DFT results

Crystal  Symmetry  Case  Functional  Remark  eQV_zz/h (⁵¹V) [MHz]
rutile GeO2  P42/mnm  vanadium (V, which isn't a vacancy) on Ge's site, charge -1, spin 1, about D2h symmetry, nucleus: V with 6 O at 1.97 Å, part of the defect and with the most spin  PBEsol on HSE06 geometries  not checked against measurements  9.42
zinc-blende BN  -  vanadium replacing B, charge -1, spin 3/2, about C3v symmetry, nucleus: V with 4 N at 1.85 to 1.86 Å, part of the defect and with the most spin  DD-PBE0 on HSE06 geometries  not checked against measurements  10.2